Na3In3Se4S2 (C2/m) | r2SCAN meta-GGA | relative permittivity εr (electronic contribution, averaged over directions): 6.122 | long-wavelength refractive index n∞ averaged over polarisation directions: 2.474
Ga3NAs2 (No. 156) | DFT-LDA | electronic density of states near the Fermi level (within about 0.2 eV): 0.101 states/eV per atom